Calculated properties

HSE06 hybrid DFT predicts that B on Se's site in zinc-blende ZnSe (F-43m) has a distance from the B atom to its nearest neighbour, Zn (charge +1) of 2.04 Å, a displacement of the B atom from the lattice site (charge +1) of 0.74 Å, a distance from the B atom to its nearest neighbour, Zn (charge 0) of 2.05 Å, a displacement of the B atom from the lattice site (charge 0) of 0.50 Å, a distance from the B atom to its nearest neighbour, Zn (charge -1) of 2.06 Å and a displacement of the B atom from the lattice site (charge -1) of 0.09 Å. r²SCAN+rVV10 gives the boron interstitial in zinc telluride ZnTe (F-43m) (remark: this charge state isn't settled) a distance from the B atom to its nearest neighbour, Zn (charge +1) of 1.94 Å, a distance from the B atom to its nearest neighbour, Zn (charge 0) of 2.07 Å, a distance from the B atom to its nearest neighbour, Zn (charge -1) of 2.01 Å and a distance from the B atom to its nearest neighbour, Zn (charge -3) of 2.01 Å.